Relaxed structures from a DFT study of HCO adsorbed on Mo(321) precovered with 1.8 acac per nm²

They can include metastable forms and reference structures, such as a clean host or a free molecule. Learned potentials proposed many of the starting structures, and made any amorphous part.

A slab (C16H22Mo99O7), relaxed in rev-vdW-DF2 with the first 45 atoms held:
144
Lattice="13.6343 0 0 -5.9991 12.2436 0 0 0 27.5" pbc="T T F"
Mo 0 0 6
Mo 2.363 1.36 6
Mo 4.727 2.721 6
Mo 7.09 4.081 6
Mo 9.453 5.442 6
Mo -1.818 6.802 6
Mo 0.545 8.162 6
Mo 2.909 9.523 6
Mo 5.272 10.883 6
Mo 9.271 0.291 6.841
Mo 11.635 1.652 6.841
Mo 0.364 3.012 6.841
Mo 2.727 4.373 6.841
Mo 5.09 5.733 6.841
Mo 7.453 7.093 6.841
Mo -3.818 8.454 6.841
Mo -1.454 9.814 6.841
Mo 0.909 11.175 6.841
Mo 4.908 0.583 7.683
Mo 7.272 1.943 7.683
Mo 9.635 3.304 7.683
Mo -1.636 4.664 7.683
Mo 0.727 6.025 7.683
Mo 3.09 7.385 7.683
Mo 5.454 8.745 7.683
Mo 7.817 10.106 7.683
Mo -3.454 11.466 7.683
Mo 0.545 0.875 8.525
Mo 2.909 2.235 8.525
Mo 5.272 3.595 8.525
Mo 7.635 4.956 8.525
Mo 9.998 6.316 8.525
Mo -1.272 7.677 8.525
Mo 1.091 9.037 8.525
Mo 3.454 10.397 8.525
Mo 5.817 11.758 8.525
Mo 9.817 1.166 9.366
Mo 12.18 2.526 9.366
Mo 0.909 3.887 9.366
Mo 3.272 5.247 9.366
Mo 5.636 6.608 9.366
Mo 7.999 7.968 9.366
Mo -3.272 9.328 9.366
Mo -0.909 10.689 9.366
Mo 1.454 12.049 9.366
Mo 3.081 0.114 10.227
Mo 5.458 1.469 10.223
Mo 7.821 2.828 10.233
Mo 10.172 4.185 10.213
Mo -1.085 5.559 10.203
Mo 1.271 6.923 10.216
Mo 3.63 8.27 10.223
Mo 6.002 9.624 10.216
Mo -5.277 11.004 10.213
Mo 1.107 1.777 11.05
Mo 3.467 3.125 11.034
Mo 8.198 5.851 11.044
Mo -3.084 7.198 11.023
Mo 4.006 11.283 11.008
Mo 12.377 0.406 11.084
Mo 5.841 4.491 11.076
Mo -0.712 8.591 11.075
Mo 1.656 9.948 11.067
Mo -0.901 3.41 11.847
Mo 8.009 0.686 11.921
Mo 10.366 2.07 11.908
Mo 1.457 4.779 11.915
Mo 3.821 6.139 11.922
Mo 6.187 7.482 11.857
Mo 8.549 8.863 11.919
Mo -2.752 10.214 11.877
Mo -0.381 11.584 11.875
Mo 3.663 0.961 12.747
Mo 10.771 5.081 12.722
Mo 6.014 2.313 12.797
Mo 8.399 3.704 12.803
Mo -0.562 6.435 12.767
Mo 1.836 7.8 12.777
Mo 4.224 9.128 12.761
Mo 6.546 10.483 12.751
Mo -4.702 11.913 12.788
Mo 12.829 1.306 13.51
Mo 6.348 5.357 13.46
Mo -2.553 8.056 13.541
Mo -0.207 9.486 13.457
Mo 2.136 10.803 13.456
Mo 4.522 12.052 13.519
Mo 1.603 2.709 13.573
Mo 4.004 3.931 13.551
Mo 8.713 6.766 13.572
Mo 8.563 1.531 14.338
Mo 10.998 2.968 14.274
Mo -0.378 4.265 14.348
Mo 1.898 5.762 14.253
Mo 4.427 6.918 14.272
Mo 6.731 8.3 14.336
Mo -4.594 9.874 14.274
Mo -2.16 11.008 14.344
Mo 6.168 0.245 14.408
C 11.182 0.864 15.239
C 2.85 3.36 15.607
C 9.968 7.426 15.582
C 3.867 4.423 15.748
C -2.661 8.498 15.743
O 10.198 1.776 15.758
C 1.374 3.492 15.824
O 3.422 5.762 15.764
C 8.496 7.554 15.822
O -3.151 9.819 15.843
O 0.855 4.811 15.927
H 10.348 6.46 15.937
O 7.965 8.873 15.888
O 7.263 1.111 15.978
H 3.225 2.402 15.988
O -1.167 12.088 15.96
H 11.856 0.534 16.051
H 5.836 4.864 16.515
H -1.072 7.23 16.487
H -0.691 8.966 16.522
H 5.385 3.145 16.578
H 1.06 1.529 16.675
C 5.007 4.167 16.701
C -1.495 8.227 16.67
H 8.235 5.633 16.774
C 0.807 2.576 16.894
H -0.29 2.656 16.932
C 7.971 6.687 16.949
H 6.877 6.766 17.021
C 4.824 0.105 17.253
C 7.043 1.265 17.267
H 2.702 0.037 17.482
H 8.206 3.028 17.538
H 4.667 4.298 17.748
H -1.828 8.281 17.726
C 5.886 0.769 17.873
H 1.212 2.851 17.886
H 8.405 7.011 17.913
H 9.051 1.541 17.957
C 8.072 2.041 18.016
H -2.476 10.824 18.017
C -2.393 11.922 18.001
H 5.781 0.955 18.942
H 3.615 0.062 19.028
H 7.784 2.18 19.064

A slab (C16H22Mo99O7), relaxed in rev-vdW-DF2 with the first 45 atoms held:
144
Lattice="13.6343 0 0 -5.9991 12.2436 0 0 0 27.5" pbc="T T F"
Mo 0 0 6
Mo 2.363 1.36 6
Mo 4.727 2.721 6
Mo 7.09 4.081 6
Mo 9.453 5.442 6
Mo -1.818 6.802 6
Mo 0.545 8.162 6
Mo 2.909 9.523 6
Mo 5.272 10.883 6
Mo 9.271 0.291 6.841
Mo 11.635 1.652 6.841
Mo 0.364 3.012 6.841
Mo 2.727 4.373 6.841
Mo 5.09 5.733 6.841
Mo 7.453 7.093 6.841
Mo -3.818 8.454 6.841
Mo -1.454 9.814 6.841
Mo 0.909 11.175 6.841
Mo 4.908 0.583 7.683
Mo 7.272 1.943 7.683
Mo 9.635 3.304 7.683
Mo -1.636 4.664 7.683
Mo 0.727 6.025 7.683
Mo 3.09 7.385 7.683
Mo 5.454 8.745 7.683
Mo 7.817 10.106 7.683
Mo -3.454 11.466 7.683
Mo 0.545 0.875 8.525
Mo 2.909 2.235 8.525
Mo 5.272 3.595 8.525
Mo 7.635 4.956 8.525
Mo 9.998 6.316 8.525
Mo -1.272 7.677 8.525
Mo 1.091 9.037 8.525
Mo 3.454 10.397 8.525
Mo 5.817 11.758 8.525
Mo 9.817 1.166 9.366
Mo 12.18 2.526 9.366
Mo 0.909 3.887 9.366
Mo 3.272 5.247 9.366
Mo 5.636 6.608 9.366
Mo 7.999 7.968 9.366
Mo -3.272 9.328 9.366
Mo -0.909 10.689 9.366
Mo 1.454 12.049 9.366
Mo 3.091 0.104 10.216
Mo 5.46 1.477 10.219
Mo 7.818 2.839 10.235
Mo 10.175 4.198 10.216
Mo -1.082 5.554 10.207
Mo 1.269 6.91 10.218
Mo 3.626 8.266 10.221
Mo 5.992 9.628 10.218
Mo -5.279 11.004 10.216
Mo 1.106 1.772 11.046
Mo 3.472 3.115 11.031
Mo -0.692 8.577 11.038
Mo 1.649 9.92 11.032
Mo 3.99 11.282 11.02
Mo 12.366 0.412 11.082
Mo 5.831 4.499 11.078
Mo 8.194 5.875 11.072
Mo -3.064 7.225 11.066
Mo -2.727 10.208 11.846
Mo 8.013 0.681 11.929
Mo 10.358 2.082 11.914
Mo -0.903 3.412 11.857
Mo 1.459 4.77 11.916
Mo 3.808 6.118 11.885
Mo 6.16 7.498 11.878
Mo 8.534 8.879 11.91
Mo -0.357 11.579 11.914
Mo 3.634 0.955 12.743
Mo 10.764 5.099 12.745
Mo 6.539 10.482 12.746
Mo 6.039 2.355 12.803
Mo 8.404 3.698 12.796
Mo -0.534 6.437 12.761
Mo 1.862 7.776 12.764
Mo 4.196 9.127 12.78
Mo -4.703 11.89 12.777
Mo 12.828 1.305 13.498
Mo 3.995 3.961 13.545
Mo 6.359 5.384 13.466
Mo 8.668 6.724 13.471
Mo -2.607 8.089 13.451
Mo 4.563 12.051 13.517
Mo 1.603 2.693 13.566
Mo -0.21 9.488 13.556
Mo 2.181 10.757 13.552
Mo 6.109 0.317 14.284
Mo 8.551 1.436 14.35
Mo 10.976 2.984 14.277
Mo -0.383 4.289 14.326
Mo 1.948 5.756 14.28
Mo -4.487 9.764 14.262
Mo -2.211 11.047 14.333
Mo 4.417 6.906 14.362
Mo 6.698 8.362 14.373
C 11.212 0.886 15.229
C 2.867 3.32 15.602
C 1.023 10.113 15.581
O 10.19 1.766 15.741
O 7.549 0.267 15.847
C 1.394 3.446 15.81
C 3.876 4.385 15.757
O 3.396 5.713 15.838
C -0.452 10.217 15.8
C 2.019 11.187 15.791
H 3.242 2.351 15.949
O 0.867 4.765 15.908
H 1.409 9.149 15.934
O 7.838 9.339 15.888
O -0.986 11.53 15.918
H 11.898 0.589 16.046
O 5.454 7.936 15.99
H 5.449 3.109 16.513
H 5.847 4.841 16.538
H 3.585 9.932 16.555
H 1.127 1.491 16.681
C 5.035 4.111 16.69
H -0.649 8.247 16.671
H -2.1 9.259 16.828
C 3.114 10.895 16.788
H 3.887 11.671 16.764
C 0.827 2.531 16.878
H -0.272 2.576 16.891
C -1 9.274 16.854
C 7.573 9.617 17.148
H -4.988 11.453 17.209
C 5.475 8.252 17.268
H 3.407 7.788 17.594
H 4.699 4.173 17.744
C 6.465 9.079 17.806
C -5.095 10.536 17.814
H 2.688 10.85 17.809
H 1.202 2.831 17.875
H -0.673 9.593 17.861
H -4.095 10.073 17.859
C 4.376 7.686 18.106
H 4.529 6.605 18.253
H 8.219 10.801 18.828
H 6.358 9.334 18.86
H 4.333 8.177 19.085

A slab (C16H22Mo99O7), relaxed in rev-vdW-DF2 with the first 45 atoms held:
144
Lattice="13.6343 0 0 -5.9991 12.2436 0 0 0 27.5" pbc="T T F"
Mo 0 0 6
Mo 2.363 1.36 6
Mo 4.727 2.721 6
Mo 7.09 4.081 6
Mo 9.453 5.442 6
Mo -1.818 6.802 6
Mo 0.545 8.162 6
Mo 2.909 9.523 6
Mo 5.272 10.883 6
Mo 9.271 0.291 6.841
Mo 11.635 1.652 6.841
Mo 0.364 3.012 6.841
Mo 2.727 4.373 6.841
Mo 5.09 5.733 6.841
Mo 7.453 7.093 6.841
Mo -3.818 8.454 6.841
Mo -1.454 9.814 6.841
Mo 0.909 11.175 6.841
Mo 4.908 0.583 7.683
Mo 7.272 1.943 7.683
Mo 9.635 3.304 7.683
Mo -1.636 4.664 7.683
Mo 0.727 6.025 7.683
Mo 3.09 7.385 7.683
Mo 5.454 8.745 7.683
Mo 7.817 10.106 7.683
Mo -3.454 11.466 7.683
Mo 0.545 0.875 8.525
Mo 2.909 2.235 8.525
Mo 5.272 3.595 8.525
Mo 7.635 4.956 8.525
Mo 9.998 6.316 8.525
Mo -1.272 7.677 8.525
Mo 1.091 9.037 8.525
Mo 3.454 10.397 8.525
Mo 5.817 11.758 8.525
Mo 9.817 1.166 9.366
Mo 12.18 2.526 9.366
Mo 0.909 3.887 9.366
Mo 3.272 5.247 9.366
Mo 5.636 6.608 9.366
Mo 7.999 7.968 9.366
Mo -3.272 9.328 9.366
Mo -0.909 10.689 9.366
Mo 1.454 12.049 9.366
Mo 3.09 0.107 10.213
Mo 5.459 1.471 10.219
Mo 7.816 2.829 10.224
Mo 10.179 4.2 10.225
Mo -1.091 5.561 10.228
Mo 1.267 6.92 10.218
Mo 3.642 8.269 10.213
Mo 5.991 9.638 10.209
Mo -5.28 10.983 10.215
Mo 1.097 1.756 11.004
Mo 8.191 5.839 11.032
Mo 1.659 9.939 11.044
Mo 4.019 11.29 11.025
Mo 12.377 0.42 11.066
Mo 3.463 3.135 11.084
Mo 5.837 4.488 11.054
Mo -3.079 7.22 11.084
Mo -0.712 8.592 11.077
Mo 8.001 0.695 11.911
Mo 10.374 2.071 11.924
Mo -0.883 3.416 11.887
Mo 1.452 4.807 11.912
Mo 3.821 6.121 11.856
Mo 6.188 7.49 11.916
Mo 8.531 8.841 11.877
Mo -2.754 10.222 11.866
Mo -0.367 11.574 11.895
Mo 3.652 0.951 12.749
Mo 1.853 7.847 12.748
Mo 4.186 9.123 12.737
Mo 5.991 2.357 12.792
Mo 8.382 3.705 12.757
Mo 10.76 5.062 12.803
Mo -0.526 6.412 12.789
Mo 6.578 10.507 12.789
Mo -4.7 11.85 12.754
Mo 12.926 1.261 13.466
Mo 1.621 2.513 13.508
Mo 3.899 4.017 13.515
Mo -2.562 8.107 13.466
Mo -0.257 9.47 13.463
Mo 4.546 12.105 13.53
Mo 6.326 5.403 13.575
Mo 8.714 6.687 13.551
Mo 2.164 10.87 13.578
Mo 8.467 1.65 14.275
Mo 10.986 2.847 14.279
Mo -0.386 4.232 14.292
Mo 2.081 5.717 14.274
Mo 4.337 6.989 14.329
Mo 6.675 8.489 14.282
Mo -4.519 9.621 14.348
Mo 6.177 0.259 14.369
Mo -2.219 11.103 14.382
C 2.172 3.604 15.247
C 7.581 6.069 15.602
C 3.508 11.489 15.601
C 10.494 0.339 15.732
O 1.172 4.526 15.728
O 10.016 1.669 15.773
C 6.106 6.203 15.816
C 8.593 7.132 15.761
C 2.041 11.58 15.827
O 7.524 0.65 15.936
O 5.577 7.523 15.904
O 8.11 8.457 15.851
H 3.921 10.532 15.939
O -1.27 12.205 15.902
H 7.951 5.101 15.959
O -3.513 10.67 15.966
H 2.806 3.275 16.091
H 12.47 0.819 16.486
H 10.166 5.858 16.519
H 6.051 11.329 16.519
H -3.077 7.592 16.554
C 11.655 0.099 16.669
C 9.748 6.858 16.7
H 1.88 9.619 16.71
H 5.907 4.281 16.764
H 5.211 2.301 16.94
H 4.45 5.302 16.895
C 5.551 5.31 16.907
H 0.41 10.598 16.886
C 1.507 10.637 16.891
C 4.342 0.382 17.089
C -3.651 11.128 17.192
H 7.905 10.68 17.398
H 11.323 0.207 17.719
C 5.14 1.488 17.683
C -2.779 12.084 17.717
H 9.406 6.917 17.752
H 6.175 1.169 17.879
H 5.888 5.669 17.897
H 1.846 10.965 17.892
C -4.798 10.591 17.978
H -4.662 9.515 18.168
H 4.681 1.867 18.603
H 2.993 0.214 18.715
H -4.905 11.119 18.933

A slab (C15H21Mo99O6), relaxed in rev-vdW-DF2 with the first 45 atoms held:
141
Lattice="13.6343 0 0 -5.9991 12.2436 0 0 0 27.5" pbc="T T F"
Mo 0 0 6
Mo 2.363 1.36 6
Mo 4.727 2.721 6
Mo 7.09 4.081 6
Mo 9.453 5.442 6
Mo -1.818 6.802 6
Mo 0.545 8.162 6
Mo 2.909 9.523 6
Mo 5.272 10.883 6
Mo 9.271 0.291 6.841
Mo 11.635 1.652 6.841
Mo 0.364 3.012 6.841
Mo 2.727 4.373 6.841
Mo 5.09 5.733 6.841
Mo 7.453 7.093 6.841
Mo -3.818 8.454 6.841
Mo -1.454 9.814 6.841
Mo 0.909 11.175 6.841
Mo 4.908 0.583 7.683
Mo 7.272 1.943 7.683
Mo 9.635 3.304 7.683
Mo -1.636 4.664 7.683
Mo 0.727 6.025 7.683
Mo 3.09 7.385 7.683
Mo 5.454 8.745 7.683
Mo 7.817 10.106 7.683
Mo -3.454 11.466 7.683
Mo 0.545 0.875 8.525
Mo 2.909 2.235 8.525
Mo 5.272 3.595 8.525
Mo 7.635 4.956 8.525
Mo 9.998 6.316 8.525
Mo -1.272 7.677 8.525
Mo 1.091 9.037 8.525
Mo 3.454 10.397 8.525
Mo 5.817 11.758 8.525
Mo 9.817 1.166 9.366
Mo 12.18 2.526 9.366
Mo 0.909 3.887 9.366
Mo 3.272 5.247 9.366
Mo 5.636 6.608 9.366
Mo 7.999 7.968 9.366
Mo -3.272 9.328 9.366
Mo -0.909 10.689 9.366
Mo 1.454 12.049 9.366
Mo 3.086 0.109 10.224
Mo 5.453 1.472 10.219
Mo 7.815 2.833 10.222
Mo 10.173 4.19 10.212
Mo -1.089 5.557 10.214
Mo 1.274 6.924 10.217
Mo 3.631 8.283 10.224
Mo 6.005 9.628 10.219
Mo -5.272 11 10.216
Mo 1.116 1.775 11.041
Mo 3.466 3.125 11.03
Mo 8.202 5.851 11.045
Mo -3.083 7.197 11.026
Mo 12.397 0.409 11.066
Mo 5.835 4.498 11.076
Mo -0.711 8.585 11.078
Mo 1.658 9.952 11.068
Mo 4.026 11.309 11.067
Mo 8.001 0.709 11.918
Mo 10.376 2.074 11.884
Mo -0.905 3.404 11.854
Mo 1.456 4.776 11.913
Mo 3.816 6.146 11.925
Mo 6.186 7.485 11.863
Mo 8.548 8.859 11.922
Mo -2.747 10.209 11.883
Mo -0.378 11.579 11.88
Mo 3.667 0.957 12.746
Mo 10.76 5.051 12.746
Mo 5.988 2.321 12.777
Mo 8.383 3.723 12.779
Mo -0.567 6.425 12.769
Mo 1.837 7.797 12.782
Mo 4.232 9.125 12.782
Mo 6.553 10.478 12.774
Mo -4.688 11.898 12.787
Mo 12.85 1.266 13.458
Mo 3.992 3.926 13.549
Mo 6.342 5.367 13.458
Mo -2.55 8.049 13.54
Mo -0.192 9.475 13.465
Mo 2.142 10.787 13.459
Mo 4.499 12.129 13.48
Mo 1.615 2.691 13.566
Mo 8.717 6.763 13.569
Mo 10.944 2.902 14.229
Mo 8.612 1.55 14.258
Mo -0.383 4.227 14.336
Mo 1.892 5.742 14.255
Mo 4.417 6.916 14.281
Mo 6.726 8.311 14.343
Mo -4.592 9.862 14.283
Mo 6.164 0.227 14.381
Mo -2.139 11.01 14.352
C 2.856 3.333 15.602
C 9.982 7.412 15.588
C 3.865 4.403 15.747
C -2.649 8.486 15.743
C 1.378 3.44 15.815
O 3.414 5.741 15.768
C 8.511 7.532 15.819
O -3.138 9.81 15.839
O 7.347 1.09 15.911
O 0.845 4.757 15.91
H 10.366 6.446 15.937
O 7.976 8.85 15.895
H 3.242 2.376 15.974
O -1.124 12.095 15.967
H 5.84 4.841 16.504
H -1.061 7.218 16.489
H -0.675 8.954 16.511
H 5.387 3.123 16.575
H 1.099 1.479 16.68
C 5.01 4.146 16.696
H 8.243 5.601 16.749
C -1.481 8.218 16.668
C 0.827 2.524 16.892
H -0.272 2.58 16.923
C 7.979 6.653 16.933
H 6.883 6.732 16.997
C 7.168 1.224 17.209
C 4.93 0.092 17.263
H 8.358 2.967 17.503
H 2.825 0.109 17.618
H 4.674 4.281 17.743
H -1.81 8.281 17.724
C 6.026 0.735 17.849
H 9.218 1.444 17.761
C 8.252 1.952 17.925
H 1.223 2.811 17.884
H 8.405 6.968 17.904
H -2.399 10.821 17.992
C -2.261 11.912 18.053
H 5.968 0.9 18.924
H 8.056 2.025 19.001
H -2.175 12.218 19.102
